According to r2SCAN, C3GaHfInTi4 (space group R3m) has a shear modulus G of 119 GPa and an elastic modulus (E) of 283 GPa. At the Ziman's formula (on r²SCAN's electron-phonon coupling, with PBEsol's spin-orbit correction) level, CNScTa (space group P4/mmm) (spin-orbit: if heavy) shows a relative increase in electron-phonon resistivity with temperature at 300 K in r²SCAN (spin-orbit correction included, if any) of 0.440 % per K.